Calculated properties

* MoSSe bilayer at 50% of the way from AbA BcB to AbA CaC stacking, upper layer Se-Mo-S and lower layer S-Mo-Se (bottom to top), under a vertical pressure of 2 GPa, sites lettered from the bottom, anions in capitals: r²SCAN+rVV10 (remark: not checked against measurements) stacking energy (enthalpy) relative to AbA BcB 24.33 meV per unit cell, interlayer distance between facing atomic planes 3.183 Å
* WSSe bilayer at 50% of the way from AbA BcB to AbA CaC stacking, upper layer Se-W-S and lower layer S-W-Se (bottom to top), under a vertical pressure of 1 GPa, sites lettered from the bottom, anions in capitals: HSE06-D3(BJ) on r²SCAN+rVV10 geometries (remark: not checked against measurements; sensitive to the layer spacing, which this method didn't relax) stacking energy (enthalpy) relative to AbA BcB 31.95 meV per unit cell